First-principles data

DFT-r2SCAN gives Ag1 Ni1 [#123] (+2.4% [001] uniaxial strain) a calculated band gap of 0.00 eV.
PET-MAD-S 1.6 (machine-learned potential) gives Al11 Nb2 Ti3 [#99] a volume of 15.8 Å³ per atom.
DFT-PBE gives rock-salt NbC [Fm-3m] (+2.4% biaxial strain in the (001) plane) (remark: without LO-TO splitting) a highest zone-center phonon of 544 cm⁻¹. Experimentally, unstrained NbC (Fm-3m) has a zone-centre TO phonon of 17 THz (zone-centre optical mode, TO and LO not distinguished).
rigid-ion Morse (force field) gives O9 Sn1 Sr3 Ti2 [#123] a lowest optical phonon at the zone centre (negative if imaginary) of 95.87 cm⁻¹.
DFT-PBEsol predicts that gamma-P3N5 ((001)-plane biaxial strain: -2.4%) has a hole mass (harmonic mean over directions) of 0.989 m_e, an energy relative to the unstrained cell of 20.28 meV/atom and a mean in-plane stress, positive in tension of -14.85 GPa.
DFT-r2SCAN predicts that Si4 Ti1 Zr1 [#59] has a volume of 15.5 Å³ per atom.
DFT-PBEsol predicts that Ru4 Si3 Sn1 [#146] has an elastic constant C44 of 100.7 GPa, a Poisson's ratio (Hill average) of 0.300, a longitudinal speed of sound in a polycrystal of 6.111 km/s, a transverse speed of sound in a polycrystal of 3.269 km/s and an elastic Debye temperature of 451.3 K.
DFT (LDA) gives Co1 Cu1 Ni2 [#12] ((001) biaxial strain, ε∥ = +2%, ε⊥ = 0) a density of states within about 0.2 eV of the Fermi level of 1.153 states/eV per atom, a mean Fermi velocity of 2.460 10⁵ m/s, a spin polarisation near the Fermi level of -68.65 % and a largest spin moment on one atom of 1.600 μB.